Computed values

Compound  Symmetry  Case  Functional  Remark  ΔE_sub [eV]
Mg2Pd5Al  Pbam  Cd substituting for Mg, 1 in 8  r²SCAN  -  0.89
AuCoS2  P63/mmc  Ir_Co center, 1 in 8  PET-OMat-S+D3(BJ) (machine-learned potential)  -  0.49
Pd13Te3  Fd-3m  Br_Te center (site 2 of 2), 1 in 6  optB88-vdW  doubtful: it includes the strain energy of another functional's geometry  1.28
Cu2HgSnS4  I-42m  Al_Sn center, 1 in 4  r²SCAN  -  -1.81
LaAuS2  Pc  Te_S center (next to 2 Au), 1 in 16  HSE  -  0.78
Zr5Ga3O  P63/mcm  Sn_Zr center (17-fold site), 1 in 20  PET-OMAD-S (machine-learned potential)  -  1.66
MgTl2SnS4  I-42m  Ge_Sn center, 1 in 4  MACE-MPA-0 (machine-learned potential)  -  -0.12
Mo2GaC MAX phase  P63/mmc  Si substituting for C, 1 in 8  r2SCAN+D3(BJ)-ATM+SOC  -  2.13
Mg4Sc3Ag  P4/mmm  Cd_Sc center (14-fold site), 1 in 12  SevenNet-0 (machine-learned potential)  -  -0.27
SrSnS3  R-3  V substituting for Sn, 1 in 6  GGA-PBEsol  -  -0.84
cubic Mg3N2  -  Ge_Mg center, 1 in 24  GGA-PBEsol  -  2.92
Al6Ge5  R-3c  Pd_Ge center (4-fold site), 1 in 20  mBEEF  doubtful: it includes the strain energy of another functional's geometry  0.08
ZrNi5Si  P4/mmm  Fe_Ni center (12-fold site), 1 in 20  GGA-PBEsol  -  0.52
In5Al3Sb8  Amm2  Sn substituting for Sb (site 4 of 6), 1 in 16  MS0  -  0.85
A15 Nb3Si  Pm-3n  Hf_Nb center, 1 in 24  HSE  doubtful: the cells may differ in a second way, such as a distortion that only some of them made, so their differences needn't come from the stated change  0.40
BaLaZn2Si2  P-3m1  Ga substituting for Zn, 1 in 8  PET-MAD-S 1.6 (machine-learned potential)  -  -0.20